Calculated properties

Within MACE-MPA-0 (machine-learned potential), In7N2P4As [R3m] is found to have a single-crystal elastic constant C44 of 21.84 GPa, a Hill-averaged Poisson ratio of 0.333, an empirical-model Hv of 3.970 GPa, an isotropic aggregate VP of 4.519 km s⁻¹, a vt (polycrystal) of 2.262 km s⁻¹ and a θD from the mean sound velocity of 262.6 K. MgIrRhAl [F-43m] was studied in MS2, where its formation energy equals -0.72 eV atom⁻¹.